Compound & Space group & Theory & Frequency of the strongest IR mode [1/cm] & Intensity of the strongest IR band [km/mol] & Total IR intensity [km/mol] & Highest polar longitudinal optical phonon frequency [1/cm] \\
\hline
α-cristobalite GaPO$_4$ & - & DFT-r2SCAN & 1057 & 1025 & 4047 & 1209 \\
(VO)$_2$F$_4$·3H$_2$O & C2/c, no. 15 & r2SCAN+U+rVV10 and HSE06 & 3008 & 4203 & 15939 & 3547 \\
BiCuSe$_2$ & Pnma, no. 62 & r2SCAN+rVV10 and r2SCAN & 134 & 338 & 750 & 210 \\
SrMg2ZnF8 & Cmmm & DFT-r2SCAN & 472 & 756 & 3018 & 598 \\
ScVO$_3$ & R-3, no. 148 & r2SCAN+U and HSE06 & 422 & 2042 & 5544 & 729 \\
Ba3Te2S & P-3m1 & r2SCAN+rVV10 and r2SCAN & 145 & 543 & 1387 & 216 \\
MnCrF5 & C2/c & r2SCAN+U and HSE06 & 563 & 741 & 2328 & 707 \\
HfTiO4 & P2/c & DFT-r2SCAN & 429 & 1404 & 8019 & 832 \\